DFT results

Calculations on Ag$_{3}$Ca$_{4}$CuF$_{4}$Te$_{4}$ in I$\bar{4}$2m with HSE06 (remark: doubtful: it includes the strain energy of another functional's geometry) yield an E$_{mix}$ (ref. CaCuTeF and CaAgTeF, both P4/nmm) of 8.549 meV per atom.